DFT results

r2SCAN gives Li2MgTi3Sb2Te3 (P63mc) a formation energy of -0.75 eV/atom. r2SCAN+U gives NiPtGeO5 (P-3) a formation energy of -1.25 eV/atom. r2SCAN predicts that TaRhCu (Cmcm) has a formation energy of -0.32 eV/atom. r2SCAN gives WMn3Al4Si4 (P4/nmm) a formation energy of -0.26 eV/atom. r2SCAN+rVV10 predicts that LaTe2 (P4/nmm) (no spin) has a formation energy of -1.64 eV/atom. r2SCAN predicts that In2N (P3m1) has a formation energy of -0.06 eV/atom. r2SCAN gives KMnMoO4F (C2/c) a formation energy of -2.39 eV/atom. r2SCAN+rVV10 predicts that NbWS5 (P21) has a formation energy of -0.90 eV/atom.